Simulation summary

HCO adsorbed on Ru(0001) precovered with 1.3 (EtCp) per nm², 1.59 nm² cell by r2SCAN+rVV10//rev-vdW-DF2 (remark: the same calculation in rev-vdW-DF2 missed its lab check on clean surfaces; an adsorbed state may be short-lived) => formation energy (gas-phase references: CH<sub>4</sub>, H<sub>2</sub>O, H<sub>2</sub>) 1.13 eV